Compound, System, Method, Remark, ¹⁷O quadrupolar coupling constant C_Q [MHz]
reduced-density amorphous InGaZnO4 (ρ = 4.75 g cm⁻³), "O atom (bonded to 3 In and 1 Ga at 1.87 to 2.42 Å), quenched structure 1, no defects", LAK on r²SCAN geometries, such values missed their lab check; a learned potential made the glass, 4.49